Calculated properties

formula	case	theory	remark	result
interstitial H in amorphous In-W oxide (In:W = 14:1)	mean over sites	HSE06 (relaxed in HSE06)	a learned potential made the glass; not checked against measurements; in r2SCAN it would probably ionise first at most sites	lowest saddle-point energy relative to the initial site for one H hop between metals, q = -1 0.93 eV
oxygen vacancy in 1:1:1 amorphous In-Sn-Zn oxide (In:Sn:Zn cation ratio)	mean over 5 sites with 1 In + 2 Sn around the O site	hybrid DFT (HSE06)	a learned potential made the glass; not checked against measurements	lowest single-hop migration barrier of the vacancy in charge state +2 0.47 eV
H interstitial in amorphous In-Sc-O (In:Sc = 5:1)	mean over sites	HSE06 (relaxed in HSE06)	a learned potential made the glass; not checked against measurements	minimum one-hop energy barrier, proton to another O atom, q = +1 0.64 eV
N2 as a molecular interstitial in an amorphous oxide with cation composition In:Zn = 2:1	mean over sites beside voids	DFT (r2SCAN)	a learned potential made the glass; not checked against measurements; a lower hop is often missed; one hop doesn't show how mobile it is	smallest site-to-site hopping barrier of N2 (one hop, charge 0) 1.35 eV
an interstitial N2 molecule in amorphous In-Ga-Zn oxide (In:Ga:Zn = 5:1:6)	mean over sites beside voids	DFT (r2SCAN)	a learned potential made the glass; not checked against measurements; a lower hop is often missed; one hop doesn't show how mobile it is	smallest site-to-site hopping barrier of N2 (one hop, charge 0) 1.70 eV
interstitial H in amorphous In-W-Zn-O with an In:W:Zn atomic ratio of 3:1:2	mean over 3 sites with 1 In around the site	hybrid DFT (HSE06)	a learned potential made the glass; not checked against measurements	min. single-hop energy barrier for hydroxyl formation from H bound to metal, charge state -1 0.99 eV
interstitial H in amorphous In-Ga-Sn-Zn oxide (In:Ga:Sn:Zn = 2:1:1:2)	mean over sites	DD-PBE0	a learned potential made the glass; not checked against measurements	minimum one-hop energy barrier, proton to another O atom, q = +1 0.76 eV
interstitial H in amorphous Ga-Sn oxide (Ga:Sn = 1:1)	mean over sites	HISS	a learned potential made the glass; not checked against measurements; only 5 of 12 sites gave a value	min. single-hop energy barrier for hydroxyl formation from H bound to metal, charge state -1 0.86 eV
O-vacancy defect in an a-In-Nb-O film composition of In:Nb = 5:1 (atomic)	mean over sites	HISS	a learned potential made the glass; not checked against measurements	lowest single-hop migration barrier of the vacancy in charge state +2 0.58 eV
H_i in amorphous SnO2	mean over sites	hybrid DFT (HSE06)	a learned potential made the glass; not checked against measurements; only 4 of 18 sites gave a value; in r2SCAN it would probably ionise first at some sites; a larger cell would probably lower r2SCAN's barrier at some sites	min. single-hop energy barrier for hydroxyl formation from H bound to metal, charge state -1 0.73 eV
a-InGaZnO (In:Ga:Zn = 1:3:6) with one O atom replaced by Cl	mean over sites	hybrid DFT (HSE06)	a learned potential made the glass; not checked against measurements; a lower hop is often missed; one hop doesn't show how mobile it is; the sites that gave a value needn't be typical	minimum Cl jump barrier, charge state +1 1.24 eV
O_i in amorphous InGaZnO4	mean over sites	HSE06 (relaxed in HSE06)	a learned potential made the glass; not checked against measurements; it may sooner change its charge at most sites; a lower hop is often missed	lowest single-hop barrier (charge 0, the O-O bond passes to another pair of O) 1.31 eV